uncovered (111) face of copper, C atom (bonded to 3 H and C) of intact adsorbed AlH3(NEtMe2), coverage = 1.14/nm2
functional: r2SCAN on r2SCAN+rVV10 geometries
remark: at best metastable, as a reacted form is lower; the hole is probably overscreened in this small cell; a charge-transfer final state, so the main line may lie higher
Q_Bader of C (final state, incl. core-hole charge): -1.14 e
core-hole-induced increase in the adsorbate's Bader electron count (overestimates CT): 0.55

zinc-blende GaAs (F-43m), tellurium–silicon complex (TeAs–SiAs), charge 0, Cs symmetry, local vibrational mode: the highest of 3
functional: HSE06 at r2SCAN's lattice
harmonic vibrational frequency (64-site supercell, single k-point): 413 1/cm

θ-Al₂O₃, hydrogen–fluorine complex (Hᵢ–F_O), charge +1, spin 1/2, on the O site with 3 Al at a mean 1.83 Å, about C1 symmetry, nucleus: O with 1 H at 1.44 Å and 3 Al at 1.79 to 1.94 Å, 1.44 Å from the atom with the most spin
functional: HSE06
remark: this charge is never the stable one
spin-up minus spin-down p occupation in the atom's PAW sphere: 0.177 electrons

C-type Y₂O₃, fluorine–aluminum complex (FO–AlY), minimum-energy configuration at every charge state
functional: r2SCAN
remark: not checked against measurements
donor level (+/0) above E_v: 4.19 eV
dε(+1/0)/dP, referenced to the VBM: 16 meV/GPa
linear pressure coefficient of E_CBM − ε(+1/0): 11 meV/GPa

hydroxylated (-111) surface of monoclinic HfO₂ with 2.3 terminal OH/nm² and 2.3 bridging OH/nm², band of the rock of CH3 bonded to Al and Hf (mixed with the rock of CH3 bonded to Al; 2 modes per cell) at the reacting site after the step O-H* + AlMe3 → O-AlMe2* + CH4, A_cell = 1.3 nm²
functional: PBEsol
remark: such values missed their lab check in r2SCAN+rVV10; the product may have lower forms
intensity-weighted harmonic frequency ΣI_iω_i/ΣI_i: 572 1/cm

amorphous In-Zn-O with In:Zn = 5:1, In atom (bonded to 5 O; 3.80 Å from the defect) at interstitial H (charge -1; as H on metal; nearest metals Zn at 1.8 Å, In at 2.0 Å, In at 3.3 Å, In at 3.3 Å and In at 3.4 Å)
functional: r2SCAN
remark: such values missed their lab check, which had only other elements; a learned potential made the glass; usually not the lowest form at this charge
¹¹⁵In C_Q: -167 MHz
quadrupolar asymmetry: 0.88

TiN(100) (clean surface), surface Ti atom (bonded to H and 5 N, and to Si of the adsorbate; 0.1 Å below the adsorbate-free surface's top heavy atom) beside intact adsorbed SiH3, coverage = 0.86/nm2
functional: r2SCAN ΔSCF on r2SCAN+rVV10 geometries
remark: its lab check passed, but had no case like this
Ti 2p3/2 relative binding energy (substrate line set to zero): 0.14 eV
Ti 2p3/2 initial-state shift vs. the substrate line: 0.24 eV
final-state term of ΔE_B(Ti 2p3/2) relative to the substrate peak: -0.10 eV

anatase TiO₂(001) with a terminal hydroxyl coverage of 4.7 OH/nm², reaction O-H* + Ti(C5Me5)(OMe)3 → O-Ti(OMe)3* + C5Me5H (first ligand exchange), lateral cell area of 1.28 nm²
functional: RPBE//r2SCAN+rVV10
remark: r2SCAN+rVV10 missed its lab check on barriers; a barrierless path may exist; a lower path may exist
transition-state energy relative to the adsorbed state: 1.98 eV
E_TS relative to separated reactants: 2.07 eV
reverse barrier from the adsorbed products: 0.48 eV
overall energy barrier including desorption (largest rise from any state to a later one): 2.07 eV

Mo₃Si (Pm-3n), substitutional sodium impurity at the silicon site (NaSi)
functional: RPBE on r2SCAN geometries
remark: not checked against measurements
solution energy of Na relative to bulk Na and bulk Si: 4.76 eV

loss of a C atom from CH₃C(C)(O)O* to the Ir(100) surface, leaving CH₃C(O)O* + C*
functional: RPBE//rev-vdW-DF2
forward activation barrier from the adsorbed reactant: 0.35 eV

beta-Si3N4 (P63/m), Tc on Si's site, charge 0, spin 1/2, about Cs symmetry, nucleus: Si with 4 N at 1.72 to 1.73 Å, 5.32 Å from the atom with the most spin, mean of 2 alike
functional: r2SCAN on HSE06 geometries
remark: the isotropic part lacks core polarization
²⁹Si Fermi contact term: -2.93 MHz
anisotropic ²⁹Si hyperfine constant b (A∥ = a + 2b): -0.32 MHz

m-ZrO₂, fluorine–titanium complex (Fᵢ–Ti_Zr), -2 charge state, S = 1/2, symmetry close to C1
functional: PBEsol on HSE06 geometries
total spin-up minus spin-down population of the F atoms: 0.01 electrons
total spin-up minus spin-down population of the O atoms: 0.11 electrons
total spin-up minus spin-down population of the Ti atoms: 0.78 electrons
total spin-up minus spin-down population of the Zr atoms: 0.10 electrons

adsorbed CH₃CH(CH₃)OH → adsorbed CH₃C(CH₃)OH + adsorbed H on Ru(0001) bearing 1.9 adsorbed chd per nm², 1.59 nm² cell, chd: 1,3-cyclohexadiene
functional: harmonic transition-state theory on rev-vdW-DF2
remark: this method missed its lab check on clean surfaces' barriers; may be too fast, as any rise to the separated fragments isn't counted
base-10 logarithm of the forward reaction rate constant in s⁻¹ at 200 °C: 4.9
base-10 logarithm of the forward reaction rate constant in s⁻¹ at 300 °C: 6.2
base-10 logarithm of the forward reaction rate constant in s⁻¹ at 400 °C: 7.2

uncovered (111) face of aluminum, C atom (bonded to 3 H and C; one of 4 alike) of intact adsorbed Si(OEt)4, coverage = 0.91/nm2
functional: PBEsol ΔSCF on r2SCAN+rVV10 geometries
remark: its lab check passed, but had no case like this; the hole is probably overscreened in this small cell; a charge-transfer final state, so the main line may lie higher
C 1s core-level binding energy relative to E_F (calibrated against one experimental peak): 286.33 eV

aqueous cleavage of the Hf-O bond of Hf(OH)3-OZr(OH)3 (a cluster model of doped or mixed HfO2) by water, model with 3 extra explicit waters, bond hydrolysis in pure water
functional: ωB97M-V/C-PCM//B3LYP-D4
remark: this method missed its lab check; the change with temperature is unreliable; the metal has fewer neighbors than in many solids, so may react far more easily than its film; the metal may hold too few waters; ωB97M-V's barriers on metals are below measured ones; forms with a further bridge, which can be much lower, were left out
common logarithm of the transition-state theory (TST) rate per bond per second in pure water at 80 °C: 4.1
common logarithm of the transition-state theory (TST) rate per bond per second in pure water at 160 °C: 5.6

amorphous In-Ga-O with In:Ga = 2:1, O atom (bonded to 2 In and 1 Ga; 3.31 Å from the defect) at interstitial H (charge -1; as a hydroxyl; nearest metals In at 2.5 Å, In at 2.6 Å, In at 2.7 Å, Ga at 2.8 Å and Ga at 3.1 Å)
functional: LAK on r2SCAN geometries
remark: such values missed their lab check; a learned potential made the glass; metals trap two of the electrons, and in HSE06 such forms are almost never as stable as charge +1; includes a lasting rearrangement of the glass
oxygen-17 quadrupolar coupling C_Q: 5.21 MHz